beta-Si3N4, point defect N_Si, charge -3 / r²SCAN (remark: such values missed their lab check) / initial-state N 1s BE shift vs. pristine bulk (one atom, 0.9 Å from defect center): -0.42 eV / initial-state N 1s BE shift vs. pristine bulk (one atom, 1.3 Å from defect center): -0.94 eV / initial-state N 1s BE shift vs. pristine bulk (one atom, 1.4 Å from defect center): -1.65 eV / initial-state N 1s BE shift vs. pristine bulk (one atom, 2.4 Å from defect center): -3.96 eV / initial-state N 1s BE shift vs. pristine bulk (one atom, 2.6 Å from defect center): -3.93 eV / initial-state N 1s BE shift vs. pristine bulk (one atom, 3.0 Å from defect center): -1.73 eV